{"compound": "monoclinic Li3In17N18", "space_group": "Pm", "system": "interstitial Cu", "method": "r²SCAN", "remark": "may include the filling of a band", "interstitial copper binding energy [eV]": -1.15}
{"compound": "triclinic NbV7O20", "space_group": "P1", "system": "interstitial Cu", "method": "r²SCAN", "interstitial copper binding energy [eV]": -0.10, "change in cell volume induced by one extra copper atom [Å3]": 3.0, "change in total cell magnetisation on addition of one copper atom [μB]": 3}
{"compound": "monoclinic Gd2MoO6", "system": "interstitial Cu", "method": "r²SCAN", "interstitial copper binding energy [eV]": -2.48, "change in cell volume induced by one extra copper atom [Å3]": 10.1, "change in total cell magnetisation on addition of one copper atom [μB]": 1}
{"compound": "rhombohedral Na7Bi3Nb4O21", "space_group": "R3", "system": "interstitial Cu", "method": "r²SCAN", "interstitial copper binding energy [eV]": 0.19, "change in cell volume induced by one extra copper atom [Å3]": 20.4, "change in total cell magnetisation on addition of one copper atom [μB]": 1}
{"compound": "trigonal MgZn2N2", "space_group": "P-3m1", "system": "interstitial Cu", "method": "r²SCAN", "remark": "may include the filling of a band", "interstitial copper binding energy [eV]": -3.39}
{"compound": "orthorhombic In4Se5S", "space_group": "Imm2", "system": "interstitial Cu", "method": "r²SCAN", "remark": "may include the filling of a band", "interstitial copper binding energy [eV]": 0.33}
{"compound": "orthorhombic Gd2Mo3O12", "space_group": "Pba2", "system": "interstitial Cu", "method": "r²SCAN", "interstitial copper binding energy [eV]": -2.15, "change in cell volume induced by one extra copper atom [Å3]": -9.8, "change in total cell magnetisation on addition of one copper atom [μB]": 1}
{"compound": "orthorhombic Li10PbHg5Sn4Te20", "space_group": "I222", "system": "interstitial Cu", "method": "r2SCAN+rVV10", "remark": "with one Li atom pushed out of its site, may include the filling of a band", "interstitial copper binding energy [eV]": -0.39}
{"compound": "Nb9VO25", "space_group": "I-4", "system": "interstitial Cu", "method": "r²SCAN", "remark": "may include the filling of a band", "interstitial copper binding energy [eV]": -1.49}